According to HSE06-D3(BJ) on r2SCAN+rVV10 geometries, a two-layer WSe₂/MoSSe heterostack (bottom to top: WSe₂, then S-Mo-Se, on sites AbA BaB) (stacking sequence read from the bottom up, capital letters denote anions, lattice-matched by strain) (remark: not checked against measurements) has an electrostatic potential step (vacuum above minus below) of 693.2 mV.
At the rev-vdW-DF2 level, an antiparallel bilayer of SnS2 in AbC AcB stacking (under a vertical pressure of 8 GPa, sites lettered from the bottom, anions in capitals) (remark: not checked against measurements) shows an electrostatic potential step (vacuum above minus below) of 97.8 mV, an interlayer shear mode of rigid layers of 43.7 cm-1, an interlayer breathing mode of rigid layers of 71.1 cm-1 and a mean electrostatic potential at the upper layer's atoms minus the lower's of 97.3 mV.
At the HSE06-D3(BJ) on r2SCAN+rVV10 geometries level, a parallel bilayer of SnS2 on HfS2 midway between AbC AbC and AbC BcA stacking (stacking sequence read from the bottom up, capital letters denote anions, lattice-matched by strain) (remark: not checked against measurements) shows an electrostatic potential step (vacuum above minus below) of -12.0 mV.
At the HSE06-D3(BJ) on r2SCAN+rVV10 geometries level, trilayer MoSe₂/MoSe₂/WSe₂ (AbA/CaC/AbA, bottom layer first) (stacking sequence read from the bottom up, capital letters denote anions, lattice-matched by strain) (remark: not checked against measurements) shows an electrostatic potential step (vacuum above minus below) of 29.7 mV and an out-of-plane 2D polarization (positive upward) of 0.263 pC/m.
According to rev-vdW-DF2, 3R-stacked bilayer WS₂ (AbA BcB) (ε_biaxial = -1%, registry given bottom first, anions in caps) (remark: not checked against measurements) has an electrostatic potential step (vacuum above minus below) of -57.5 mV, an interlayer shear mode of rigid layers of 17.4 cm-1, an interlayer breathing mode of rigid layers of 29.5 cm-1, a splitting of the top two valence bands at K of 65 meV and a mean electrostatic potential at the upper layer's atoms minus the lower's of -56.3 mV.
According to HSE06-D3(BJ) on r2SCAN+rVV10 geometries, a parallel bilayer of PtSe2 on ZrS2 midway between AbC AbC and AbC BcA stacking (stacking sequence read from the bottom up, capital letters denote anions, lattice-matched by strain) (remark: not checked against measurements) has an electrostatic potential step (vacuum above minus below) of 15.8 mV.
According to optB86b-vdW, a bilayer of H-WSTe (S-W-Te from the bottom) on MoSe2 midway between AbA BcB and AbA CaC stacking (sites lettered from the bottom, anions in capitals, strained to a common lattice) (remark: not checked against measurements) has an electrostatic potential step (vacuum above minus below) of 1373.5 mV.
According to rev-vdW-DF2, a parallel bilayer of HfS2 on ZrS2 in AbC CaB stacking (stacking sequence read from the bottom up, capital letters denote anions, lattice-matched by strain) (remark: not checked against measurements) has an electrostatic potential step (vacuum above minus below) of 39.3 mV.
At the HSE06-D3(BJ) on r2SCAN+rVV10 geometries level, a 0°-aligned H-MoTe₂ homobilayer with the top layer's anions over the bottom layer's cations (AbA BcB) (ε_biaxial = +2%, registry given bottom first, anions in caps) (remark: not checked against measurements) shows an electrostatic potential step (vacuum above minus below) of -60.6 mV.
According to rev-vdW-DF2, a parallel bilayer of InSe in AbbA BccB stacking (at +4% biaxial strain, sites lettered from the bottom, anions in capitals) (remark: not checked against measurements) has an electrostatic potential step (vacuum above minus below) of 23.2 mV, an interlayer shear mode of rigid layers of 14.6 cm-1, an interlayer breathing mode of rigid layers of 24.1 cm-1 and a mean electrostatic potential at the upper layer's atoms minus the lower's of 20.7 mV.
According to HSE06-D3(BJ) on r2SCAN+rVV10 geometries, 3R-stacked bilayer MoSe₂ (AbA BcB) (0.5 GPa pressure applied perpendicular to the layers, first letter is the lowest site, anion sites in capitals) (remark: not checked against measurements) has an electrostatic potential step (vacuum above minus below) of -53.5 mV.
According to optB86b-vdW, a bilayer of H-MoSTe (S-Mo-Te from the bottom) on MoSe2 midway between AbA BaB and AbA CbC stacking (stacking sequence read from the bottom up, capital letters denote anions, lattice-matched by strain) (remark: not checked against measurements) has an electrostatic potential step (vacuum above minus below) of 1361.0 mV.
At the rev-vdW-DF2 level, a bilayer van der Waals heterostructure of PtSe₂ on GaSe in the antiparallel AbbA CbA configuration (stacking sequence read from the bottom up, capital letters denote anions, lattice-matched by strain) (remark: not checked against measurements) shows an electrostatic potential step (vacuum above minus below) of -221.7 mV, an interlayer shear mode of rigid layers of 16.6 cm-1 and an interlayer breathing mode of rigid layers of 23.1 cm-1.
At the HSE06-D3(BJ) on r2SCAN+rVV10 geometries level, 5-ML WSe₂ with AbA/CaC/AcA/CbC/BcB interlayer registry (stacking listed bottom to top, anions in uppercase) (remark: not checked against measurements) shows an electrostatic potential step (vacuum above minus below) of -0.9 mV and an out-of-plane 2D polarization (positive upward) of -0.008 pC/m.
At the HSE06-D3(BJ) on r2SCAN+rVV10 geometries level, a 5-layer stack of MoS2 in AbA BaB AcA CaC AcA stacking (stacking listed bottom to top, anions in uppercase) (remark: not checked against measurements) shows an electrostatic potential step (vacuum above minus below) of -52.1 mV and an out-of-plane 2D polarization (positive upward) of -0.461 pC/m.
According to optB86b-vdW, an AbbA BcA-stacked parallel ZrSe₂-on-GaSe heterobilayer (stacking sequence read from the bottom up, capital letters denote anions, lattice-matched by strain) (remark: not checked against measurements) has an electrostatic potential step (vacuum above minus below) of -103.3 mV, an interlayer shear mode of rigid layers of 15.1 cm-1 and an interlayer breathing mode of rigid layers of 29.8 cm-1.
According to HSE06-D3(BJ) on r2SCAN+rVV10 geometries, a 3-layer stack of GaSe in AbbA CaaC AccA stacking (sites lettered from the bottom, anions in capitals) (remark: not checked against measurements) has an electrostatic potential step (vacuum above minus below) of 14.9 mV and an out-of-plane 2D polarization (positive upward) of 0.132 pC/m.
At the HSE06-D3(BJ) on r2SCAN+rVV10 geometries level, a two-quintuple-layer α-In₂Se₃ slab with stacking sequence AcBbA-BcCaB and both tetrahedral sides adjoining the van der Waals gap (1 GPa pressure applied perpendicular to the layers, first letter is the lowest site, anion sites in capitals) (remark: not checked against measurements; a layer's own planes slip at some shifts, so it may keep its form only by symmetry) shows an electrostatic potential step (vacuum above minus below) of -0.1 mV.
At the HSE06-D3(BJ) on r2SCAN+rVV10 geometries level, a bilayer of α-In2Se3-type Ga2Se3 (fourfold side down) in AbBcA BcCaB stacking (stacking listed bottom to top, anions in uppercase) (remark: not checked against measurements) shows an electrostatic potential step (vacuum above minus below) of -2604.2 mV.
At the HSE06-D3(BJ) on r2SCAN+rVV10 geometries level, an 8-layer stack of BN in Ab Bc Ca Ab Bc Ca Ab Bc stacking (stacking listed bottom to top, anions in uppercase) (remark: not checked against measurements) shows an electrostatic potential step (vacuum above minus below) of 820.8 mV and an out-of-plane 2D polarization (positive upward) of 7.268 pC/m.
According to rev-vdW-DF2, a bilayer of H-WSTe (S-W-Te from the bottom) on WSe2 midway between AbA BcB and AbA CaC stacking (sites lettered from the bottom, anions in capitals, strained to a common lattice) (remark: not checked against measurements) has an electrostatic potential step (vacuum above minus below) of 1341.0 mV.
According to rev-vdW-DF2, antiparallel bilayer HfS₂ with AbC AcB stacking (8 GPa pressure applied perpendicular to the layers, first letter is the lowest site, anion sites in capitals) (remark: not checked against measurements) has an electrostatic potential step (vacuum above minus below) of 7.8 mV, an interlayer shear mode of rigid layers of 28.4 cm-1, an interlayer breathing mode of rigid layers of 65.4 cm-1 and a mean electrostatic potential at the upper layer's atoms minus the lower's of -4.3 mV.
At the HSE06-D3(BJ) on r2SCAN+rVV10 geometries level, an AbbA BcA-stacked parallel SnS₂-on-GaSe heterobilayer (stacking sequence read from the bottom up, capital letters denote anions, lattice-matched by strain) (remark: not checked against measurements) shows an electrostatic potential step (vacuum above minus below) of -58.3 mV.
At the rev-vdW-DF2 level, an antiparallel bilayer of PtSe2 on SnS2 midway between AbC AcB and AbC BaC stacking (sites lettered from the bottom, anions in capitals, strained to a common lattice) (remark: not checked against measurements) shows an electrostatic potential step (vacuum above minus below) of 16.0 mV.